First-principles data

Formula & Symmetry & System & Method & Remark & Result \\
\hline
Ca2YAg(110) surface & No. 99 & film 5.2 angstroms in thickness & MGGAC & - & work function φ 2.88 eV \\
HfZrS2Se2 & Cm & - & r2SCAN+D3(BJ) & doubtful & average electron effective mass 0.60 m₀ \\
Fe2GaAl & No. 221 & neutral Fe on the Ga site (FeGa) (site 2 of 2), 32-atom supercell, referenced to the pure elements & DFT-PBEsol & - & E_f 0.21 eV \\
TaW3Mo3N7 & No. 8 & neutral missing W atom (VW) (site 2 of 3), 42-atom supercell, referenced to the pure elements & PET-OMat-S (machine-learned potential) & - & E_f -1.51 eV \\
Ti3Nb2Al2C3 & No. 166 & neutral missing Nb atom (VNb), 40-atom simulation cell & DFT-r2SCAN & - & mean outward NN displacement Δr around the defect 0.018 Å; max. displacement of host atoms 0.085 Å \\
Ti2Rh5Si & No. 55 & neutral missing Ti atom (VTi), 32-atom simulation cell & DFT-PBEsol & - & density of states within about 0.4 eV of the Fermi energy 0.549 states/eV per atom \\
PdF3 & No. 150 & - & SOGGA & - & calculated E_gap 0.00 eV \\
wurtz-stannite AgCd2GaS4 & - & C on the S site (CS) (site 1 of 3), substituted fraction x = 1/16 & BLYP+D3(BJ) & - & total magnetic moment per cell 2 μB; largest local magnetic moment (spin contribution) 0.912 μB \\
Sc3Sn2Si3 & No. 189 & - & DFT-PBEsol & - & heat of formation -0.51 eV per atom \\
Ag2SnTiS4 & No. 31 & - & DFT-r2SCAN & - & calculated largest spacing between adjacent energy levels near the Fermi level 1.345 eV; calculated electronic gap between occupied and empty levels 1.345 eV \\
K3LaF6(010) surface & No. 12 & film 13.3 angstroms in thickness & HISS+SOC & - & calculated E_g^dir 8.070 eV \\
CaHfIr(100) surface & No. 129 & film 4.5 angstroms in thickness & TM & doubtful & density of states within about 0.2 eV of the Fermi energy 0.812 states/eV per atom \\
Ca3PBrCl2 & No. 123 & - & DFT-r2SCAN & - & atomic volume 27.2 Å³ per atom \\
Cu3VS4 & I-42m & Mo substituting for V, 1 in 4 & DFT-r2SCAN & - & calculated electronic gap between occupied and empty levels 0.000 eV \\
HfTi2Fe3Ir2RhGa3 & No. 8 & - & DFT-r2SCAN & - & crystallographic density D_x 11.59 g cm⁻³; mean nearest-neighbour (NN) spacing 2.570 Å; cell parameter a 14.09 Å; b-axis length 4.252 Å; lattice parameter c 6.019 Å; cell angle beta (conventional cell) 115.3 ° \\
CaTi2O5 & No. 2 & - & DFT-HSE06 & - & calculated E_gap 4.50 eV \\
VF3 & Pm-3m & - & r2SCAN-L & - & density of states within about 0.4 eV of the Fermi energy 0.620 states/eV per atom; spin polarization near E_F 100 %; largest local magnetic moment (spin contribution) 1.869 μB \\
Sc2Sb(101) surface & No. 129 & film 14.7 angstroms in thickness & DFT-HSE06 & - & calculated E_gap 0.00 eV \\
Cu6AsPS4Se4 & No. 38 & - & SOGGA & - & heat of formation -0.17 eV per atom \\
Ti6ZnBi & No. 200 & Pb on the Bi site (PbBi), substituted fraction x = 1/4 & DFT-HSE06 & - & substitution energy E_sub 0.16 eV \\
Y5Si3 & Fmmm & Ge substituting for Si (10-fold site), 1 in 12 & PET-OMAD-S (machine-learned potential) & - & substitution energy E_sub -0.29 eV \\
LaPt4CuGa2(11-20) surface & No. 166 & film 8.5 angstroms in thickness & DFT-HSE06 & - & work function φ 4.40 eV \\
NbMoS2Se2 & No. 2 & neutral missing Nb atom (VNb), 24-atom supercell, referenced to the pure elements & r2SCAN+rVV10 & - & E_f 5.69 eV \\
NaAsS2(001) surface & No. 15 & film 5.5 angstroms in thickness & DFT-HSE06 & - & VBM depth below vacuum 5.75 eV \\